Simulation summary

Task: estimate the DFT (r2SCAN) result for La2Pd4Zn3 [#64].
Answer: maximum ρλ over the transport axes 34.6 ×10⁻¹⁶ Ω m²

Q: What does r²SCAN+rVV10 give for Y2Te [#12]?
A: The maximum ρλ over the transport axes is 77.0 ×10⁻¹⁶ Ω m².

Task: estimate the DFT (r2SCAN) result for BaNiGe [C2/m].
Answer: maximum ρλ over the transport axes 39.1 ×10⁻¹⁶ Ω m²

Task: estimate the DFT (r2SCAN) result for V2Pd4Cu3 [#12].
Answer: maximum ρλ over the transport axes 34.3 ×10⁻¹⁶ Ω m²

Q: What does DFT (r2SCAN) give for Ti3Mn2Si3 [#63]?
A: The maximum ρλ over the transport axes is 40.8 ×10⁻¹⁶ Ω m².

Q: What does DFT (r2SCAN) give for HfFeAl [Imma]?
A: The maximum ρλ over the transport axes is 22.1 ×10⁻¹⁶ Ω m² and the transport spin polarization is 16 %.

Task: estimate the DFT (r2SCAN) result for Zr6PtSn2 [#189].
Answer: maximum ρλ over the transport axes 36.9 ×10⁻¹⁶ Ω m²

Q: What does DFT (r2SCAN) give for Sc5Ge2Te2 [Cmce]?
A: The maximum ρλ over the transport axes is 34.5 ×10⁻¹⁶ Ω m² and the transport spin polarization is 22 %.

Task: estimate the DFT (r2SCAN) result for Cu4Au3Al2 [#2].
Answer: maximum ρλ over the transport axes 12.2 ×10⁻¹⁶ Ω m²

Q: What does DFT (r2SCAN) give for CrFeZn2 [#99]?
A: The maximum ρλ over the transport axes is 26.4 ×10⁻¹⁶ Ω m² and the transport spin polarization is 27 %.

Q: What does r²SCAN+rVV10 give for PtBi2 [P31m]?
A: The maximum ρλ over the transport axes is 34.3 ×10⁻¹⁶ Ω m².

Task: estimate the DFT (r2SCAN) result for Y3Co7Ga2 [#166].
Answer: maximum ρλ over the transport axes 31.0 ×10⁻¹⁶ Ω m²

Q: What does DFT (r2SCAN) give for HfNb2B6 [#191]?
A: The maximum ρλ over the transport axes is 8.92 ×10⁻¹⁶ Ω m².

Task: estimate the DFT (r2SCAN) result for Mg8PtSn2 [#71].
Answer: maximum ρλ over the transport axes 28.8 ×10⁻¹⁶ Ω m²

Q: What does DFT (r2SCAN) give for Ca2Ir4Ga3Sn [#115]?
A: The maximum ρλ over the transport axes is 33.4 ×10⁻¹⁶ Ω m².

Q: What does DFT (r2SCAN) give for Mg3Pd3Ga2 [#63]?
A: The maximum ρλ over the transport axes is 20.5 ×10⁻¹⁶ Ω m².

Q: What does DFT (r2SCAN) give for Ba2PtIn3 [#8]?
A: The maximum ρλ over the transport axes is 103 ×10⁻¹⁶ Ω m².

Task: estimate the DFT (r2SCAN) result for Ni9CuZn2 [#123].
Answer: maximum ρλ over the transport axes 9.20 ×10⁻¹⁶ Ω m² and transport spin polarization 46 %

Task: estimate the DFT (r2SCAN) result for Y2AuGe2 [#12].
Answer: maximum ρλ over the transport axes 38.3 ×10⁻¹⁶ Ω m² and transport spin polarization 22 %

Task: estimate the r²SCAN+rVV10 result for La5GaTe4 [#87].
Answer: maximum ρλ over the transport axes 32.1 ×10⁻¹⁶ Ω m²

Task: estimate the DFT (r2SCAN) result for CaY3S4 [I4/mmm].
Answer: maximum ρλ over the transport axes 29.9 ×10⁻¹⁶ Ω m²

Task: estimate the r²SCAN+rVV10 result for Sr2CaZn2Ge2 [#166].
Answer: maximum ρλ over the transport axes 77.4 ×10⁻¹⁶ Ω m²

Task: estimate the DFT (r2SCAN) result for Sr2RuRh3Si4 [#115].
Answer: maximum ρλ over the transport axes 22.7 ×10⁻¹⁶ Ω m²

Q: What does DFT (r2SCAN) give for Sc8CoAu2 [#12]?
A: The maximum ρλ over the transport axes is 76.6 ×10⁻¹⁶ Ω m² and the transport spin polarization is 75 %.

Q: What does DFT (r2SCAN) give for SmIrIn [#189]?
A: The maximum ρλ over the transport axes is 27.3 ×10⁻¹⁶ Ω m².

Q: What does DFT (r2SCAN) give for SrCa2Cu2 [#127]?
A: The maximum ρλ over the transport axes is 22.7 ×10⁻¹⁶ Ω m².

Task: estimate the DFT (r2SCAN) result for RhPtAl [#62].
Answer: maximum ρλ over the transport axes 23.3 ×10⁻¹⁶ Ω m² and transport spin polarization 22 %

Q: What does DFT (r2SCAN) give for Ni3RhIr [P-1]?
A: The maximum ρλ over the transport axes is 9.88 ×10⁻¹⁶ Ω m² and the transport spin polarization is 0.0 %.

Q: What does DFT (r2SCAN) give for Sr2NiP2 [#12]?
A: The maximum ρλ over the transport axes is 237 ×10⁻¹⁶ Ω m².

Task: estimate the DFT (r2SCAN) result for D022 Pd3In.
Answer: maximum ρλ over the transport axes 13.0 ×10⁻¹⁶ Ω m²

Task: estimate the DFT (r2SCAN) result for TiPd14In [P4/mmm].
Answer: maximum ρλ over the transport axes 13.7 ×10⁻¹⁶ Ω m²

Task: estimate the DFT (r2SCAN) result for Mg4PdSn [C2/c].
Answer: maximum ρλ over the transport axes 25.8 ×10⁻¹⁶ Ω m²